Simulation summary

Calculations on PdCu2O4 (space group P-1, triclinic) with r²SCAN yield a nearest neighbours (Cu–O) of 1.90 Å and a nearest neighbours (Pd–O) of 2.02 Å.
Calculations on Pd6NiSb (space group C2/m, monoclinic) with r²SCAN yield a nearest neighbours (Ni–Pd) of 2.62 Å, a nearest neighbours (Pd–Pd) of 2.67 Å and a nearest neighbours (Pd–Sb) of 2.70 Å.
Calculations on CeCs2Cl6 (space group Fm-3m, cubic) with r2SCAN+rVV10 yield a nearest neighbours (Ce–Cl) of 2.62 Å and a nearest neighbours (Cs–Cl) of 3.71 Å.
With r2SCAN+rVV10, we obtain for CuRb2CsCl5 (space group Ibam, orthorhombic) a nearest neighbours (Cu–Cl) of 2.24 Å, a nearest neighbours (Rb–Cl) of 3.19 Å and a nearest neighbours (Cs–Cl) of 3.59 Å.